Simulation summary

- low-density non-crystalline InGaZnO$_{4}$ (mass density 5.53 g/cm³), O atom (bonded to 2 In and 1 Zn at 1.93 to 2.05 Å), pristine structure from quench run 7: LAK on r²SCAN geometries (remark: such values missed their lab check; a learned potential made the glass) ¹⁷O quadrupole coupling C_Q (eQV_zz/h) 5.02 MHz